Calculated properties

PBEsol gives a (001) slab of SbP5 (#11) (5.4 Å thick film) an electron affinity of 4.63 eV.
HISS predicts that a 2D sheet of Ti2Pt3S5Se5 (#8) (2-layer slab) (remark: doubtful: this k-mesh is coarse for a metal) has an electron affinity of 5.50 eV.
r2SCAN gives a (010) slab of vanadyl molybdate (#8) (7.4 Å thick film) an electron affinity of 5.08 eV.
PBEsol predicts that a (100) slab of Li4CuNCl2 (#71) (3.6 Å thick film) has an electron affinity of 2.83 eV.
GAM gives a (001) slab of CsKO (#12) (13.5 Å thick film) an electron affinity of 1.67 eV.
PBEsol predicts that the (11-20) surface of PdNiF6 (R-3) (9.8 Å film) has an electron affinity of 7.88 eV.
LDA predicts that a (110) slab of ordered PbS0.2Se0.4Te0.4 (#107) (8.8 Å thick film) has an electron affinity of 4.07 eV.
PBEsol predicts that a (100) slab of Sr4PbSe5 (#87) (14.7 Å thick film) has an electron affinity of 2.38 eV.
PBEsol gives a (110) slab of CsYHgSe3 (#63) (12.2 Å thick film) an electron affinity of 3.27 eV.
PBEsol gives a (010) slab of Sr2Cu2HfSe5 (#12) (4.0 Å thick film) an electron affinity of 3.20 eV.
r2SCAN gives a (100) slab of ZrSnO4 (#119) (7.9 Å thick film) an electron affinity of 3.86 eV.
HSE06 predicts that the (010) surface of SrAu2SnS4 (I222) (19.0 Å film) has an electron affinity of 3.90 eV.
HSE03 predicts that chlorine incorporated on the oxygen sublattice (ClO) (3-fold site) in a sheet of MnTeMoO6 (1 of 24 replaced) (remark: not the ground state; doubtful) has an electron affinity of 4.68 eV.
HISS gives a (001) slab of lutetium orthovanadate (#13) (7.6 Å thick film) an electron affinity of 4.47 eV.
PBEsol predicts that a (11-20) slab of ordered InP0.25Sb0.75 (#160) (11.2 Å thick film) has an electron affinity of 4.09 eV.
HLE17 gives the (100) surface of AgTlI2 (I4/mcm) (12.3 Å film) an electron affinity of 5.05 eV.